Calculations on Ag$_{6}$Co$_{2}$Ti$_{3}$Zr$_{5}$ (space group I4mm) with DFT-PBEsol yield an E$_{f}$ of -0.10 eV/atom.

With vdW-DF, we obtain for In$_{2}$Y$_{6}$NO (space group Fm$\bar{3}$m) (remark: doubtful: it includes the strain energy of another functional's geometry) an E$_{f}$ of -1.32 eV/atom.